Simulation summary

[PBEsol] LiNaNbO6Ta (space group R3): calculated band-gap energy = 3.21 eV
[PBEsol] AgCuCoSn (space group F-43m), at 2.5 GPa: calculated band-gap energy = 0.00 eV
[mBJ] RuSe2 (space group Pnnm): calculated band-gap energy = 0.94 eV; vs lab value: RuSe2 (Pa-3): optical gap 1.0 eV (300 K, direct)
[WC] 4H-silicon carbide (space group P6_3mc), under biaxial strain of +0.5% in the (0001) plane: calculated band-gap energy = 2.18 eV; vs lab value: unstrained SiC (4H, P63mc): band gap 3.2 eV (indirect)
[PBE0@PBE] Al2Ga5InS8 (space group P3m1): calculated band-gap energy = 2.60 eV
[r2SCAN] AlGaIn2O6 (space group R3): calculated band-gap energy = 2.83 eV
[HSE06@PBE] Ga4P3As (space group P-4m2), -0.8% biaxial strain in the (001) plane: calculated band-gap energy = 1.92 eV; vs lab value: GaP0.75As0.25 (alloy, F-43m): band gap 2.12 eV (300 K, indirect, single-crystal epitaxial film, optical measurement)
[r2SCAN] Al12Hf3Sc (space group P4mm), ε_[001] = -3%, uniaxial: calculated band-gap energy = 0.00 eV
[LDA] Hf2O8TiZr (space group P-4m2), under biaxial strain of +0.8% in the (001) plane: calculated band-gap energy = 2.07 eV
[HSE06] SnO2 (stannic oxide) (space group P3_221), constrained to the TiO2 lattice: calculated band-gap energy = 3.63 eV; vs lab value: unstrained SnO2 (tetragonal, P42/mnm): band gap 3.6 eV
[PBE] wurtzite gallium(III) nitride, at 7.5 GPa: calculated band-gap energy = 1.98 eV; vs lab value: GaN (2H, P63mc) at ambient pressure: band gap 3.44 eV (direct)
[PBE+D3(BJ)] HfSe4Zr (space group C2/m), ε_[100] = -1%, uniaxial (remark: doubtful: the gap is so narrow that the bands may be crossed or inverted): calculated band-gap energy = 0.07 eV